Computed values

As2Se3 [C2/m, No. 12], point defect Ca_{As}, at the 4i position with 6 Se nearest neighbours, average bond length 2.68 Å, with elemental reservoirs; rev-vdW-DF2 with HSE06 band edges (remark: not checked against measurements); defect formation energy at mid-gap: -3.27 eV; equilibrium charge state for a mid-gap Fermi level: -1 e
MgZnSe2 (magnesium zinc selenide) [P-4m2, No. 115], point defect I_{Se}, ordered compound, μ_i set to the pure elements; HSE (remark: not checked against measurements); defect formation energy at mid-gap: 0.74 eV; equilibrium charge state for a mid-gap Fermi level: 1 e; formation energy in the +1 charge state with the Fermi level at the valence band maximum: -0.73 eV
1T-HfS2 [P-3m1, No. 164], point defect B_{S}, chemical potentials referenced to the elemental phases; rev-vdW-DF2 with HSE06 band edges (remark: not checked against measurements); defect formation energy at mid-gap: 4.63 eV; equilibrium charge state for a mid-gap Fermi level: 3 e
Mg3CdTe4 (magnesium cadmium telluride) [P-43m, No. 215], point defect Ag_{Cd}, ordered compound, μ_i set to the pure elements; HSE (remark: not checked against measurements); defect formation energy at mid-gap: 1.06 eV; equilibrium charge state for a mid-gap Fermi level: -1 e; formation energy in the 0 charge state with the Fermi level at the valence band maximum: 1.91 eV; formation energy in the -1 charge state with the Fermi level at the valence band maximum: 2.44 eV
cristobalite-like GeSe2 [I-42d], Co on Ge's site, with the pure elements as reservoirs; r2SCAN+rVV10 with HSE06 band edges (remark: not checked against measurements); defect formation energy at mid-gap: 0.98 eV; equilibrium charge state for a mid-gap Fermi level: -1 e
rock-salt PbSe [Fm-3m, No. 225], point defect Cu_{Pb}, chemical potentials referenced to the elemental phases; HSE (remark: not checked against measurements); defect formation energy at mid-gap: 0.92 eV; equilibrium charge state for a mid-gap Fermi level: -1 e; formation energy in the -1 charge state with the Fermi level at the valence band maximum: 1.28 eV
β-MoSi2 [P6222], interstitial Au, with the pure elements as reservoirs; rev-vdW-DF2 with HSE06 band edges (remark: an unsure finite-size correction; a lower state may be missing; not checked against measurements); defect formation energy at mid-gap: 6.81 eV; equilibrium charge state for a mid-gap Fermi level: 1 e
tetragonal perovskite TiBaO3, point defect Ca_{Ti}, chemical potentials referenced to the elemental phases; rev-vdW-DF2 with HSE06 band edges (remark: the perfect host is probably unstable at 0 K; not checked against measurements); defect formation energy at mid-gap: 3.33 eV; equilibrium charge state for a mid-gap Fermi level: -2 e